DFT (r2SCAN) run on lithium interstitial defect at the interface formed by Si0.75Ge0.25 on the (110) face of silicon, 1.19×10¹⁴ per cm² (remark: the alloy is an ordered stand-in) finished: segregation energy (from the interior of Si) = -0.06 eV, segregation energy (from the interior of Si0.75Ge0.25) = 0.01 eV, partition energy (inside Si0.75Ge0.25 less inside Si) = -0.07 eV
DFT (r2SCAN) run on V2AlC deposited on AlAs(001) finished: interface energy = 1.24 J/m²
r²SCAN+rVV10 with HSE06 band edges run on P4/mmm SrNb4O6(001) on F-43m GaP(110) (remark: this method failed a lab check: a barrier's change between two metals on one substrate) finished: electron barrier = 0.72 eV, hole barrier = 1.49 eV
r²SCAN with HSE06 band edges run on TiNi2Ga deposited on N-terminated diamond(100) (remark: this method failed its lab check) finished: electron barrier = 3.77 eV, hole barrier = 1.52 eV
hybrid DFT (HSE06) run on N substituting for Si at the CoSi2(110)/Si(110) interface, 1.59×10¹⁴ per cm² (remark: another sort of site lies lower; a lone dopant may differ; an idealized interface; the same calculation in r2SCAN failed its lab check) finished: electron barrier = 0.54 eV, hole barrier = 0.61 eV
r²SCAN+rVV10 run on Fm-3m Rb2S(110)/F-43m CuBr(110) stack finished: work of separation = 0.70 J/m², shortest distance across = 2.20 Å, interface dipole = -2.95 eV
r²SCAN+rVV10 run on Im-3m W(110)/P63/mmc WS2(0001) stack (remark: this method failed a lab check: work of separation) finished: work of separation = 1.34 J/m²
r²SCAN+rVV10 with HSE06 band edges run on MoS2 monolayer/Ti(10-10) interface (remark: the sheet didn't stay whole; this method failed a lab check: a barrier's change between two contacts, against spectra) finished: electron barrier = 1.156 eV, hole barrier = 0.921 eV